ωB97M-V//r2SCAN+rVV10 gives the etch step (*O)2SiF(OH) + HF(g) + H2O(g) → (*O)SiF2(OH) + *OH + H2O(g) (HF breaking the Si-O back bond, with H2O as the proton's relay) on amorphous SiO2 surface with 4.1 OH nm⁻² (at a site where one Si atom starts bonded to F at 1.59, O at 1.59, O at 1.61, O at 1.63 Å, 1.45 nm² cell) (remark: not checked against measurements; a better way to the gas may need less; one patch of a glass that a learned potential made; one site of one small amorphous model; the reference surface relaxed to a lower form; the surface is metastable, as it has a lower form) an E_des(product) of 0.65 eV.